Computed values

According to DFT-r2SCAN, WNi$_{5}$Cu$_{3}$ (Amm2) has a calculated band gap E$_{g}$ of 0.00 eV. At the DFT-r2SCAN level, RbIrGe (P4/nmm) shows a heat of formation of -0.34 eV per atom.